[r2SCAN+rVV10] Cd₃SF₄ [R3̄m, no. 166]: bulk modulus B0 = 105 GPa
[r2SCAN meta-GGA] ordered In₀.₅Ga₀.₅N [P4̄, no. 81]: bulk modulus B0 = 165 GPa
[r2SCAN meta-GGA] Ti₇Mo₂C₆Sb₂ [C2/m, no. 12]: bulk modulus B0 = 164 GPa
[r2SCAN meta-GGA] Sr3Ru4O12 [I4/mmm]: bulk modulus B0 = 174 GPa
[r2SCAN meta-GGA] Y₄Cd₃F₁₈ [I4̄3m, no. 217]: bulk modulus B0 = 92 GPa
[r2SCAN meta-GGA] BaYZr₃Os₂SnS [P4/nmm, no. 129]: bulk modulus B0 = 88 GPa
[r2SCAN meta-GGA] KTi₄GeO₂Te₂ [P4mm, no. 99]: bulk modulus B0 = 54 GPa
[r2SCAN+U+rVV10] Mn₃AlI₇ [R3̄, no. 148]: bulk modulus B0 = 14 GPa
[r2SCAN meta-GGA] BaSrRu₄As₄ [P4/mmm, no. 123]: bulk modulus B0 = 85 GPa
[r2SCAN meta-GGA] CaTbFeCoSi₄ [P2₁/m, no. 11]: bulk modulus B0 = 105 GPa
[r2SCAN+U+rVV10] Cu(NO₃)₂ (cupric nitrate) [P1̄, no. 2]: bulk modulus B0 = 14 GPa
[r2SCAN+rVV10] LiCa₃AlAs₂Se₂ [P2/m, no. 10]: bulk modulus B0 = 55 GPa
[DFT (PBEsol)] La₃Lu₃MoSb₂ [P6̄2m, no. 189]: bulk modulus B0 = 62 GPa
[r2SCAN+rVV10] Ba5Sr3Ca8Si8 [Pm]: bulk modulus B0 = 36 GPa
[r2SCAN meta-GGA] FeCo₄Ni₅ [Cmmm, no. 65]: bulk modulus B0 = 212 GPa
[r2SCAN+rVV10] Rb₄Ge₁₂Si₁₁ [Pm3̄n, no. 223]: bulk modulus B0 = 56 GPa
[r2SCAN meta-GGA] Ti₄C₂O [C2/m, no. 12]: bulk modulus B0 = 193 GPa
[r2SCAN+rVV10] InTeCl (indium telluride chloride) [P2₁3, no. 198]: bulk modulus B0 = 28 GPa
[r2SCAN meta-GGA] CeTh₃O₈ [I4̄3m, no. 217]: bulk modulus B0 = 197 GPa
[r2SCAN meta-GGA] KHf₂S₄ [Pmmn, no. 59]: bulk modulus B0 = 40 GPa
[r2SCAN meta-GGA] Pt₂In₂O₇ [Fd3̄m, no. 227]: bulk modulus B0 = 222 GPa
[r2SCAN meta-GGA] BaMn4FeGe3 [P4/mmm]: bulk modulus B0 = 60 GPa
[r2SCAN meta-GGA] CaTe₂O₇ [P2₁2₁2₁, no. 19]: bulk modulus B0 = 78 GPa
[r2SCAN+U] Li₃FeAl₂O₆ [I4̄2d, no. 122]: bulk modulus B0 = 98 GPa